Relaxed structures from a DFT study of these cases, among others:
- the reaction HCl(g) → HCl(surface, split or whole) on initially bare wurtzite ZnO(10-10), after adsorbing 0.7 HCl per nm²
- the reaction HCl(g) → HCl(surface, split or whole) on initially bare wurtzite ZnO(10-10), after adsorbing 1.5 HCl per nm²
- the removal of one surface atom as ZnCl2(g) on initially bare wurtzite ZnO(10-10), after adsorbing 1.5 HCl per nm²
- the removal of one surface atom as H2O(g) on initially bare wurtzite ZnO(10-10), after adsorbing 1.5 HCl per nm²
- the reaction HCl(g) → HCl(surface, split or whole) on initially bare wurtzite ZnO(10-10), after adsorbing 3.0 HCl per nm²
- the removal of one surface atom as ZnCl2(g) on initially bare wurtzite ZnO(10-10), after adsorbing 3.0 HCl per nm²
- the removal of one surface atom as H2O(g) on initially bare wurtzite ZnO(10-10), after adsorbing 3.0 HCl per nm²
- the reaction HCl(g) → HCl(surface, split or whole) on initially bare wurtzite ZnO(10-10), after adsorbing 4.5 HCl per nm²

They can include metastable forms and reference structures, such as a clean host or a free molecule. Learned potentials proposed many of the starting structures, and made any amorphous part.

The surface at one coverage (Cl12H12O64Zn64), relaxed in r2SCAN+rVV10 with the first 64 atoms held:
152
Lattice="12.9027 0 0 0 10.3924 0 0 0 29" pbc="T T F"
O 1.611 1.972 2
O 4.837 1.972 2
O 8.062 1.972 2
O 11.288 1.972 2
O 1.611 7.168 2
O 4.837 7.168 2
O 8.062 7.168 2
O 11.288 7.168 2
Zn 1.607 0.163 2.344
Zn 4.833 0.163 2.344
Zn 8.059 0.163 2.344
Zn 11.284 0.163 2.344
Zn 1.607 5.359 2.344
Zn 4.833 5.359 2.344
Zn 8.059 5.359 2.344
Zn 11.284 5.359 2.344
Zn 3.224 2.578 2.815
Zn 6.45 2.578 2.815
Zn 9.675 2.578 2.815
Zn 12.901 2.578 2.815
Zn 3.224 7.774 2.815
Zn 6.45 7.774 2.815
Zn 9.675 7.774 2.815
Zn 12.901 7.774 2.815
O 3.22 4.541 2.964
O 6.446 4.541 2.964
O 9.671 4.541 2.964
O 12.897 4.541 2.964
O 3.22 9.737 2.964
O 6.446 9.737 2.964
O 9.671 9.737 2.964
O 12.897 9.737 2.964
O 0.003 1.941 4.765
O 3.228 1.941 4.765
O 6.454 1.941 4.765
O 9.68 1.941 4.765
O 0.003 7.137 4.765
O 3.228 7.137 4.765
O 6.454 7.137 4.765
O 9.68 7.137 4.765
Zn -0.001 5.179 4.878
Zn 3.225 5.179 4.878
Zn 6.45 5.179 4.878
Zn 9.676 5.179 4.878
Zn -0.001 10.376 4.878
Zn 3.225 10.376 4.878
Zn 6.45 10.376 4.878
Zn 9.676 10.376 4.878
Zn 1.616 2.556 5.675
Zn 4.841 2.556 5.675
Zn 8.067 2.556 5.675
Zn 11.293 2.556 5.675
Zn 1.616 7.752 5.675
Zn 4.841 7.752 5.675
Zn 8.067 7.752 5.675
Zn 11.293 7.752 5.675
O 1.612 4.53 5.758
O 4.838 4.53 5.758
O 8.064 4.53 5.758
O 11.289 4.53 5.758
O 1.612 9.726 5.758
O 4.838 9.726 5.758
O 8.064 9.726 5.758
O 11.289 9.726 5.758
O 8.095 7.131 7.547
O 4.807 1.941 7.556
O 8.035 1.947 7.562
O 11.272 1.949 7.557
O 1.585 1.957 7.566
Zn 1.616 5.162 7.629
Zn 4.841 5.167 7.621
Zn 8.061 5.168 7.622
Zn 11.313 5.175 7.616
O 1.643 7.13 7.555
O 4.868 7.135 7.56
O 11.325 7.141 7.562
Zn 1.605 10.383 7.619
Zn 4.827 10.367 7.623
Zn 8.046 10.372 7.621
Zn 11.276 10.376 7.616
Zn 3.204 2.547 8.513
Zn 6.418 2.549 8.507
Zn 12.874 2.545 8.52
Zn 9.653 2.575 8.483
O 9.694 4.552 8.536
Zn 6.473 7.742 8.499
Zn 0.031 7.785 8.483
Zn 3.244 7.783 8.48
Zn 9.698 7.762 8.475
O 3.21 9.747 8.549
O 6.441 9.712 8.534
O 9.661 9.729 8.533
O 12.892 9.75 8.536
O 0.004 4.527 8.575
O 3.233 4.528 8.559
O 6.451 4.526 8.552
O 6.324 1.875 10.336
O 9.659 1.927 10.315
O 0.093 7.101 10.303
O 3.35 7.111 10.305
O 6.699 7.063 10.32
O 9.693 7.108 10.33
O 3.144 1.884 10.362
O 12.83 1.887 10.378
Zn 6.523 5.141 10.416
Zn 0.074 5.197 10.417
Zn 3.322 5.207 10.394
Zn 9.741 5.174 10.386
Zn 6.341 10.249 10.407
Zn 3.167 10.284 10.443
Zn 9.668 10.317 10.392
Zn 12.821 10.283 10.421
H 7.571 7.312 10.664
H 0.762 7.54 10.848
H 4.01 7.596 10.825
H 10.396 7.558 10.829
O 8.152 4.372 11.216
O 4.765 9.511 11.229
O 11.219 9.526 11.219
Zn 8.011 2.183 11.34
Zn 1.569 2.423 11.345
O 1.715 4.441 11.256
O 4.902 4.422 11.297
O 11.364 4.448 11.32
O 1.535 9.698 11.306
Zn 4.784 2.415 11.359
Zn 11.242 2.432 11.36
O 8.01 10.287 11.391
H 8.243 4.588 12.166
H 1.601 4.815 12.168
H 11.262 4.776 12.241
H 4.839 9.555 12.193
H 11.197 9.635 12.178
H 4.886 4.714 12.257
H 1.542 9.756 12.267
H 7.932 9.931 12.301
Cl 10.481 1.502 13.296
Cl 4.043 1.571 13.334
Cl 7.19 2.663 13.426
Cl 0.796 2.101 13.451
Cl 0.646 5.769 13.683
Cl 9.716 5.061 13.864
Cl 4.726 5.169 14.134
Cl 7.032 9.48 14.198
Zn 0.74 3.947 14.942
Zn 10.083 3.154 14.955
Zn 7.151 1.061 15.14
Zn 4.301 3.198 15.051
Cl 2.446 3.514 16.341
Cl 11.892 3.522 16.294
Cl 8.942 1.792 16.36
Cl 5.499 1.903 16.471
